First-principles data

DD-PBE0 on HSE06 geometries predicts that a Ni_Hf center in monoclinic HfO2 (charge -2, spin 1, about C1 symmetry, nucleus: O with 2 Hf at 2.00 to 2.06 Å and 1 Ni at 2.09 Å, 2.09 Å from the atom with the most spin) has an isotropic hyperfine parameter a for ¹⁷O of -20.7 MHz, a ¹⁷O anisotropic HFCC A_aniso (A∥ = A_iso + 2A_aniso) of -3.82 MHz, a ¹⁷O quadrupole coupling constant of -1.74 MHz and a net spin within the atom's Voronoi cell of 0.036 electrons.
r²SCAN on HSE06 geometries predicts that an Au_Si center in α-quartz O2Si (space group P3_221, trigonal) (charge +1, spin 1, about C1 symmetry, nucleus: O with 1 Si at 1.67 Å and 1 Au at 1.89 Å, 1.89 Å from the atom with the most spin, mean of 2 alike) (remark: in a test radical the isotropic part was over 25% off the all-electron value) has an isotropic hyperfine parameter a for ¹⁷O of -16.6 MHz and a ¹⁷O anisotropic HFCC A_aniso (A∥ = A_iso + 2A_aniso) of -26.9 MHz.
r²SCAN on HSE06 geometries predicts that a C_O center in monoclinic Ga2O3 (charge +3, spin 1/2, on the O site with 3 Ga at a mean 1.91 Å, about C1 symmetry, nucleus: O with 1 C at 1.37 Å and 2 Ga at 1.94 to 2.20 Å, 1.37 Å from the atom with the most spin) (remark: this charge is never the stable one; in a test radical the isotropic part was over 25% off the all-electron value) has an isotropic hyperfine parameter a for ¹⁷O of -18.3 MHz and a ¹⁷O anisotropic HFCC A_aniso (A∥ = A_iso + 2A_aniso) of -13.9 MHz.
DD-PBE0 on HSE06 geometries gives N on O's site in θ-Al2O3 (space group C2/m) (charge 0, spin 1/2, on the O site with 3 Al at a mean 1.79 Å, about Cs symmetry, nucleus: O with 3 Al at 1.76 to 1.88 Å, 2.9 Å from the atom with the most spin) an isotropic hyperfine parameter a for ¹⁷O of -4.23 MHz, a ¹⁷O anisotropic HFCC A_aniso (A∥ = A_iso + 2A_aniso) of -3.53 MHz, a ¹⁷O quadrupole coupling constant of 3.74 MHz and a net spin within the atom's Voronoi cell of 0.020 electrons.
HSE06 hybrid DFT gives the Hf_In–V_In complex in GaInO4Zn (space group P2/m, monoclinic) (Ga and Zn ordered in rows, charge -1, spin 1/2, on the In site with 6 O at a mean 2.19 Å and the In site with 6 O at a mean 2.19 Å, about C1 symmetry, nucleus: O with 1 Zn at 2.02 Å and 2 In at 2.23 Å, with the most spin) an isotropic hyperfine parameter a for ¹⁷O of -50.3 MHz, a ¹⁷O anisotropic HFCC A_aniso (A∥ = A_iso + 2A_aniso) of -133 MHz, a ¹⁷O quadrupole coupling constant of -14.6 MHz, an EFG asymmetry (Vxx − Vyy)/Vzz of 0.02, a net spin within the atom's Voronoi cell of 0.926 electrons and a spin-up minus spin-down s occupation in the atom's PAW sphere of 0.013 electrons.
HSE06 hybrid DFT predicts that a vacancy of O next to a vacancy of O in α-quartz GeO2 (space group P3121) (charge -1, spin 1/2, about C2 symmetry, nucleus: O with 2 Ge at 1.72 to 1.80 Å, 3.78 Å from the atom with the most spin, mean of 2 alike) has an isotropic hyperfine parameter a for ¹⁷O of -47.7 MHz, a ¹⁷O anisotropic HFCC A_aniso (A∥ = A_iso + 2A_aniso) of -6.54 MHz, a ¹⁷O quadrupole coupling constant of -7.37 MHz, an EFG asymmetry (Vxx − Vyy)/Vzz of 0.60, a net spin within the atom's Voronoi cell of 0.042 electrons and a spin-up minus spin-down s occupation in the atom's PAW sphere of 0.005 electrons.
HSE06 hybrid DFT predicts that substitutional vanadium on the Zn site in OZn (charge +2, spin 1/2, about Cs symmetry, nucleus: O with 4 Zn at 1.95 to 1.99 Å, 3.79 Å from the atom with the most spin, mean of 2 alike) has an isotropic hyperfine parameter a for ¹⁷O of -0.79 MHz, a ¹⁷O anisotropic HFCC A_aniso (A∥ = A_iso + 2A_aniso) of -0.27 MHz, a ¹⁷O quadrupole coupling constant of 0.36 MHz, an EFG asymmetry (Vxx − Vyy)/Vzz of 0.75 and a net spin within the atom's Voronoi cell of 0.001 electrons.
r²SCAN on HSE06 geometries predicts that Si on Zr's site in monoclinic ZrO2 (space group P21/c) (charge +1, spin 1/2, about C1 symmetry, nucleus: O with 3 Zr at 2.08 to 2.17 Å, 2.71 Å from the atom with the most spin) (remark: in a test radical the isotropic part was over 25% off the all-electron value) has an isotropic hyperfine parameter a for ¹⁷O of -7.22 MHz and a ¹⁷O anisotropic HFCC A_aniso (A∥ = A_iso + 2A_aniso) of -6.06 MHz.